formula & system & theory & remark & q$_{Bader}$ of the reacting Cu atom at the transition state [e] & q$_{Bader}$ of the reacting Ru atom at the transition state [e] & q$_{Bader}$ of the reacting C atom at the transition state [e] \\
\hline
clean (111) surface of copper & reaction Ru(tmm)(CO)3 → Ru(tmm)(CO)2* + CO* (Ru(tmm)(CO)3 = tricarbonyl(trimethylenemethane)ruthenium) at a full inhibitor layer of isopropanol (bound by iPrOH → C3H7O* + ½ H2; 3.4 per nm²), less one molecule per cell,, 1.48 nm² cell & r²SCAN+rVV10 & the inhibitors move aside, over an unknown barrier & 0.14 & 0.62 & 0.68 \\